Compound	Space group	System	Method	Result
Hf2W2C3	R-3m, #166	-	WC	density of states within about 0.2 eV of the Fermi level 0.473 states/eV per atom
CsHgF3	Pm-3m, #221	cell parameters taken from CsPbF3	PET-MAD-S 1.6 (machine-learned potential)	shear modulus (Hill average) 12.83 GPa; Young's modulus (Hill average) 32.23 GPa; elastic constant C11 35.81 GPa; elastic constant C12 15.17 GPa; elastic constant C44 14.83 GPa; Poisson's ratio (Hill average) 0.256
TiSi (titanium monosilicide)	Cmmm, #65	under +1.12% shear between [010] and [001]	PW91	density of states within about 0.2 eV of the Fermi level 0.594 states/eV per atom; mean Fermi velocity 4.256 10⁵ m/s; energy relative to the unstrained cell -0.064 meV/atom; shear stress -0.085 GPa
zincblende aluminum phosphide	-	+1.6% biaxial strain parallel to (001), zero out-of-plane strain	PBEsol+D3(BJ)	hole mass (harmonic mean over directions) 0.404 m_e; energy relative to the unstrained cell 6.104 meV/atom; mean in-plane stress, positive in tension 3.039 GPa